{"formula": "SrSnO2", "sg": "P4mm", "case": "on the lattice of BaSnO2", "xc": "r²SCAN", "stiffness matrix element C11 [GPa]": 64.51, "stiffness matrix element C12 [GPa]": 66.47, "stiffness matrix element C13 [GPa]": 21.60, "stiffness matrix element C33 [GPa]": 12.61, "stiffness matrix element C44 [GPa]": 13.70}
{"formula": "FeCoAgPb", "sg": "F4̄3m, No. 216", "xc": "PET-OMat-S (machine-learned potential)", "stiffness matrix element C11 [GPa]": 88.55, "stiffness matrix element C12 [GPa]": 95.60, "stiffness matrix element C44 [GPa]": -69.31}
{"formula": "VRuSi", "sg": "F-43m", "xc": "PBEsol", "stiffness matrix element C11 [GPa]": 237.7, "stiffness matrix element C12 [GPa]": 179.8, "stiffness matrix element C44 [GPa]": 46.78, "Poisson's ratio ν_H in the Hill approximation": 0.409, "polycrystalline longitudinal sound velocity [km s⁻¹]": 6.162, "v_t (polycrystal) [km s⁻¹]": 2.418}
{"formula": "RuFe₂Ni", "sg": "P4/mmm, No. 123", "xc": "SevenNet-0 (machine-learned potential)", "stiffness matrix element C11 [GPa]": 185.2, "stiffness matrix element C12 [GPa]": 213.2, "stiffness matrix element C13 [GPa]": 164.3, "stiffness matrix element C33 [GPa]": 202.0, "stiffness matrix element C44 [GPa]": 58.07}
{"formula": "Cd₆RuPtC₂", "sg": "P4/mmm, No. 123", "xc": "MACE-MPA-0 (machine-learned potential)", "stiffness matrix element C11 [GPa]": 128.3, "stiffness matrix element C12 [GPa]": 75.33, "stiffness matrix element C13 [GPa]": 59.92, "stiffness matrix element C33 [GPa]": 137.9, "stiffness matrix element C44 [GPa]": -10.42}
{"formula": "CrFeRh₄Ge₂", "sg": "R3̄m, No. 166", "xc": "PET-OMat-S (machine-learned potential)", "stiffness matrix element C11 [GPa]": 217.7, "stiffness matrix element C12 [GPa]": 176.3, "stiffness matrix element C13 [GPa]": 127.9, "stiffness matrix element C33 [GPa]": 255.0, "stiffness matrix element C44 [GPa]": -5.68}
{"formula": "CsGaCuAs₂", "sg": "P4̄m2, No. 115", "xc": "PET-OMAD-S (machine-learned potential)", "stiffness matrix element C11 [GPa]": 61.46, "stiffness matrix element C12 [GPa]": 17.48, "stiffness matrix element C13 [GPa]": 19.92, "stiffness matrix element C33 [GPa]": 78.31, "stiffness matrix element C44 [GPa]": -29.20}
{"formula": "GaScO₃", "sg": "R3m, No. 160", "xc": "MACE-MPA-0 (machine-learned potential)", "remark": "doubtful: the cell is unstable against strain in DFT", "stiffness matrix element C11 [GPa]": 221.7, "stiffness matrix element C12 [GPa]": 218.9, "stiffness matrix element C13 [GPa]": 64.18, "stiffness matrix element C33 [GPa]": 238.9, "stiffness matrix element C44 [GPa]": 45.62}
{"formula": "face-centered cubic Ta", "xc": "BLYP", "remark": "doubtful: the cell is unstable against strain in DFT", "stiffness matrix element C11 [GPa]": 101.2, "stiffness matrix element C12 [GPa]": 240.6, "stiffness matrix element C44 [GPa]": 35.39}
{"formula": "ZrSi5N8", "sg": "I-4", "xc": "PET-MAD-S 1.6 (machine-learned potential)", "stiffness matrix element C11 [GPa]": 264.3, "stiffness matrix element C12 [GPa]": 299.2, "stiffness matrix element C13 [GPa]": 189.8, "stiffness matrix element C33 [GPa]": 273.0, "stiffness matrix element C44 [GPa]": 127.3}
{"formula": "RbZn2AsS", "sg": "I-4m2", "xc": "PET-MAD-S 1.6 (machine-learned potential)", "remark": "doubtful: the cell is unstable against strain in DFT", "stiffness matrix element C11 [GPa]": 78.44, "stiffness matrix element C12 [GPa]": 32.41, "stiffness matrix element C13 [GPa]": 16.44, "stiffness matrix element C33 [GPa]": 100.4, "stiffness matrix element C44 [GPa]": -1.87}
{"formula": "NbC", "sg": "Fm3̄m, No. 225", "case": "on the lattice of HfC", "expt.": "unstrained NbC (cubic, Fm-3m): Poisson's ratio = 0.22 (293 K); unstrained NbC (rock salt, Fm-3m): C11 = 620 GPa (single crystal)", "xc": "LDA", "remark": "doubtful", "stiffness matrix element C11 [GPa]": 474.9, "Poisson's ratio ν_H in the Hill approximation": 0.180, "polycrystalline longitudinal sound velocity [km s⁻¹]": 7.840}
{"formula": "beta-Ti", "xc": "PBE", "remark": "doubtful: the cell is unstable against strain in DFT", "stiffness matrix element C11 [GPa]": 92.45, "stiffness matrix element C12 [GPa]": 113.6, "stiffness matrix element C44 [GPa]": 41.19}
{"formula": "Ta₃GeSn₂", "sg": "P3m1, No. 156", "xc": "PET-OMat-S (machine-learned potential)", "stiffness matrix element C11 [GPa]": 125.7, "stiffness matrix element C12 [GPa]": 91.02, "stiffness matrix element C13 [GPa]": 36.64, "stiffness matrix element C33 [GPa]": 47.56, "stiffness matrix element C44 [GPa]": -27.68}
{"formula": "FeCoNi2", "sg": "F-43m", "xc": "MACE-MPA-0 (machine-learned potential)", "stiffness matrix element C11 [GPa]": 182.2, "stiffness matrix element C12 [GPa]": 199.7, "stiffness matrix element C44 [GPa]": 156.1}
{"formula": "Pb₂Ru₂O₅", "sg": "P4/mmm, No. 123", "xc": "MACE-MPA-0 (machine-learned potential)", "stiffness matrix element C11 [GPa]": 240.6, "stiffness matrix element C12 [GPa]": 131.6, "stiffness matrix element C13 [GPa]": 113.2, "stiffness matrix element C33 [GPa]": 149.4, "stiffness matrix element C44 [GPa]": -18.62}